Computed values

- AgBiCa [No. 186], self-localized electron: r²SCAN+rVV10 (remark: no self-trapped carrier was found) trapping energy E_trap 0.00 eV
- Cd2SnSiP4 [I-4], P vacancy, in the growth that favours it most: r²SCAN with HSE06 band edges defect formation energy of the -3 charge state for EF at the valence band edge 7.21 eV
- Pd3Se8Ta2 [No. 55], native selenium interstitial, growth conditions most conducive to defect formation: r²SCAN with HSE06 band edges defect formation energy with EF halfway between the VBM and CBM 1.15 eV
- orthorhombic tin monoselenide [No. 62], arsenic-for-selenium substitution, growth conditions most conducive to defect formation: r²SCAN+rVV10 with HSE06 band edges defect formation energy with EF halfway between the VBM and CBM 0.38 eV
- BiO4Sc [No. 65], scandium-site vacancy: HSE06 (+/3+) CTL above the VBM 0.88 eV, (+/3+) CTL below the CBM 0.87 eV, (3−/−) CTL above the VBM 1.56 eV, (3−/−) CTL below the CBM 0.19 eV
- As2Sr4Te [No. 227], (111)-oriented surface, top layer a half-occupied layer of As, then Te: r²SCAN+rVV10 calculated surface bandgap Eg 0.00 eV
- cubic LaTiO3 [Pm-3m], (210) surface, ending in O (out of TiO2) over LaO and, on the other side, ending in TiO (out of TiO2) over LaO: r2SCAN average surface formation energy 1.34 J/m2, average isotropic surface stress (positive = tensile) 2.0 N/m
- chalcopyrite silver gallium telluride, tellurium-site vacancy, growth conditions most conducive to defect formation: r²SCAN+rVV10 with HSE06 band edges defect formation energy of the +2 charge state for EF at the valence band edge 1.87 eV, defect formation energy of the +1 charge state for EF at the valence band edge 2.52 eV, defect formation energy of the 0 charge state for EF at the valence band edge 1.95 eV, defect formation energy of the -1 charge state for EF at the valence band edge 2.58 eV, defect formation energy of the -2 charge state for EF at the valence band edge 3.39 eV